[ωB97M-V/SMD//B3LYP-D4] the aqueous cleavage of the Si-O bond of SiF3-OSi(NH2)3 (a cluster model of silicon oxynitride) by acid hydrolysis with H3O⁺, 3 further explicit waters, etchant at 1 mol/L, associative path (remark: this method missed its lab check): ΔE_elec of the reactant complex vs. separated reactants = -75.7 kJ/mol, electronic energy of intermediate 1 (adduct) referenced to the infinitely separated reactants = -97.4 kJ/mol, electronic energy of the second saddle point (H transfer) relative to the separated-reactant asymptote = -83.0 kJ/mol, E_el(INT2, adduct) − E_el(separated reactants) = -112.7 kJ/mol, ΔE_el of the H-transfer transition state TS3 vs. separated reactants = -72.3 kJ/mol, ΔE(IM3, adduct) relative to separated reactants = -74.6 kJ/mol
[B2GP-PLYP-D3(BJ)//ωB97X-D3(BJ)] gas-phase dissociative ionization e⁻ + HfCl(OMe)3 → Hf(OMe)3 + Cl⁺ + 2 e⁻ (remark: not checked against measurements): thermochemical threshold at 0 K = 18.32 eV